Calculated properties

Compound & Case & Theory & Remark & ΔZPE‡ relative to the adsorbed pre-reaction complex [eV] & Zero-point vibrational energy (ZPVE) correction to the transition state energy with respect to the isolated reactants [eV] & Vibrational zero-point energy of the separated products relative to the separated reactants [eV] \\
\hline
amorphous SiO$_2$ surface with 4.1 OH groups per square nanometer & reaction (O)2Zr(NMe2)2* + H2O → (O)2Zr(NMe2)(OH)* + HNMe2 (co-reactant's ligand exchange; following O-H* + Zr(NMe2)4 → O-Zr(NMe2)3* + HNMe2 and then O-H* + O-Zr(NMe2)3* → (O)2Zr(NMe2)2* + HNMe2; the grafted Zr is bonded to two O and one OH of the surface), 1.45 nm² supercell & r²SCAN+rVV10 & one patch of a glass that a learned potential made & -0.03 & 0.09 & 0.10 \\